Task: estimate the r2SCAN result for orthorhombic Ca4Pd3Au (space group Pmm2).
Answer: abs. cross section per particle volume (small sphere in water, 400–700 nm) 28 μm²/μm³ and abs. cross section per particle volume (small sphere in water, 700–1350 nm) 6.3 μm²/μm³

Q: What does r2SCAN give for Ni2In-type EuH2?
A: The abs. cross section per particle volume (small sphere in water, 400–700 nm) is 13 μm²/μm³ and the abs. cross section per particle volume (small sphere in water, 700–1350 nm) is 8.5 μm²/μm³.

Task: estimate the r2SCAN result for tetragonal Cu3InS4 (space group I-42m).
Answer: abs. cross section per particle volume (small sphere in water, 400–700 nm) 6.7 μm²/μm³ and abs. cross section per particle volume (small sphere in water, 700–1350 nm) 36 μm²/μm³

Task: estimate the r2SCAN result for monoclinic RhIrB (space group P2_1/m).
Answer: abs. cross section per particle volume (small sphere in water, 400–700 nm) 15 μm²/μm³ and abs. cross section per particle volume (small sphere in water, 700–1350 nm) 3.9 μm²/μm³

Q: What does r2SCAN give for Au3Al2 (space group Pnma)?
A: The abs. cross section per particle volume (small sphere in water, 400–700 nm) is 14 μm²/μm³ and the abs. cross section per particle volume (small sphere in water, 700–1350 nm) is 3.2 μm²/μm³.

Q: What does r2SCAN give for orthorhombic Au3Sb (space group Pmmn)?
A: The abs. cross section per particle volume (small sphere in water, 400–700 nm) is 14 μm²/μm³ and the abs. cross section per particle volume (small sphere in water, 700–1350 nm) is 2.5 μm²/μm³.

Task: estimate the r2SCAN result for orthorhombic TaWB2 (space group Pmc2_1).
Answer: abs. cross section per particle volume (small sphere in water, 400–700 nm) 15 μm²/μm³ and abs. cross section per particle volume (small sphere in water, 700–1350 nm) 4.6 μm²/μm³

Q: What does r2SCAN give for hexagonal Zr6Sb2P (space group P-62m)?
A: The abs. cross section per particle volume (small sphere in water, 400–700 nm) is 17 μm²/μm³ and the abs. cross section per particle volume (small sphere in water, 700–1350 nm) is 3.7 μm²/μm³.